First-principles data

We ran r2SCAN+U+rVV10 on MgCo$_2$Cl$_6$ (magnesium cobalt chloride) (Pnnm) and found that its maximum local magnetic moment is 2.67 μ_B, its net magnetization is 0.00 T and its energy change from FM to the most stable non-FM ordering is -15 meV per magnetic atom.
We ran r2SCAN on LaYNiMnO$_6$ (R3) and found that its maximum local magnetic moment is 2.62 μ_B, its net magnetization is 0.52 T and its energy change from FM to the most stable non-FM ordering is 1 meV per magnetic atom.
When CoIr4Al5 (R-3m) is calculated with r2SCAN, the maximum local magnetic moment is 1.21 μ_B, the net magnetization is 0.00 T, the spin polarization ratio at the Fermi energy (absolute value) is 0.0 % and the energy change from FM to the most stable non-FM ordering is -74 meV per magnetic atom.
When intermetallic Np$_2$Ir$_3$Pb (P6$_3$/mmc) is calculated with r2SCAN, the maximum local magnetic moment is 3.67 μ_B, the net magnetization is 0.00 T, the spin polarization ratio at the Fermi energy (absolute value) is 0.0 % and the energy change from FM to the most stable non-FM ordering is -12.1 meV per magnetic atom.
When CsV$_2$O$_5$ (cesium vanadium oxide) (Pna2$_1$) is calculated with r2SCAN+U (remark: the magnetic order is undecided), the maximum local magnetic moment is 0.75 μ_B and the net magnetization is 0.09 T.
When CaN (calcium nitride) (R$\bar{3}$m) is calculated with r2SCAN (remark: the magnetic order is undecided), the maximum local magnetic moment is 0.87 μ_B, the net magnetization is 0.00 T, the spin polarization ratio at the Fermi energy (absolute value) is 0.0 % and the energy change from FM to the most stable non-FM ordering is -2 meV per magnetic atom.
When Li3IrO4 (P-1) is calculated with PBE, the maximum local magnetic moment is 0.29 μ_B, the net magnetization is 0.00 T, the spin polarization ratio at the Fermi energy (absolute value) is 0.0 % and the energy change from FM to the most stable non-FM ordering is -7.4 meV per magnetic atom.
When LiCrCl$_3$ (lithium chromium chloride) (Cc) is calculated with r2SCAN+rVV10, the maximum local magnetic moment is 3.44 μ_B, the net magnetization is 0.47 T and the energy change from FM to the most stable non-FM ordering is 7 meV per magnetic atom.
We ran r2SCAN on Mn2OCl2 (Fdd2) and found that its maximum local magnetic moment is 3.98 μ_B, its net magnetization is 0.00 T and its energy change from FM to the most stable non-FM ordering is -104.5 meV per magnetic atom.
We ran r2SCAN+U on elpasolite Rb$_2$NaCrF$_6$ and found that its maximum local magnetic moment is 2.41 μ_B, its net magnetization is 0.24 T and its energy change from FM to the most stable non-FM ordering is 0.0 meV per magnetic atom.
We ran r2SCAN on intermetallic Gd$_3$PdAg$_2$Al$_3$ (P$\bar{6}$2m) and found that its maximum local magnetic moment is 7.23 μ_B, its net magnetization is 1.44 T, its spin polarization ratio at the Fermi energy (absolute value) is 3 % and its energy change from FM to the most stable non-FM ordering is 39 meV per magnetic atom.
We ran r2SCAN+rVV10 on Ba2Ni3C6 (P-3m1) (remark: the magnetic order is undecided) and found that its maximum local magnetic moment is 0.48 μ_B, its net magnetization is 0.05 T, its spin polarization ratio at the Fermi energy (absolute value) is 14 % and its energy change from FM to the most stable non-FM ordering is 0.0 meV per magnetic atom.
When Cu2CoO3 (Pmmn) is calculated with r2SCAN, the maximum local magnetic moment is 2.49 μ_B, the net magnetization is 0.00 T and the energy change from FM to the most stable non-FM ordering is -80 meV per magnetic atom.
We ran r2SCAN on FeNiB (iron nickel boride) (Fmmm) and found that its maximum local magnetic moment is 2.33 μ_B, its net magnetization is 1.10 T, its spin polarization ratio at the Fermi energy (absolute value) is 50 % and its energy change from FM to the most stable non-FM ordering is 56 meV per magnetic atom.
When intermetallic Fe$_4$Ga (R$\bar{3}$m) is calculated with r2SCAN, the maximum local magnetic moment is 2.66 μ_B, the net magnetization is 1.94 T, the spin polarization ratio at the Fermi energy (absolute value) is 34 % and the energy change from FM to the most stable non-FM ordering is 119.6 meV per magnetic atom.
When intermetallic Pd$_2$FeAl (I4/mmm) is calculated with r2SCAN, the maximum local magnetic moment is 3.25 μ_B, the net magnetization is 0.00 T, the spin polarization ratio at the Fermi energy (absolute value) is 0.0 % and the energy change from FM to the most stable non-FM ordering is -20 meV per magnetic atom.